DFT results

LiGdSe2 (R-3m), (11-20) surface, 4.1 Å film
functional: DFT (PBEsol)
largest spin moment on one atom: 6.893 μB

GaHg (#198), (001)-oriented surface, 11.4 Å thick
functional: DFT (PBE)
density of states within about 0.2 eV of the Fermi level: 0.318 states/eV per atom

BiSb3Se2Te4 (Pm)
functional: DFT-LDA
computed smallest direct gap: 0.162 eV

alpha-cesium chloride
functional: r2SCAN meta-GGA
formation energy: -2.24 eV/atom
expt.: formation enthalpy -442.8 kJ/mol (298 K)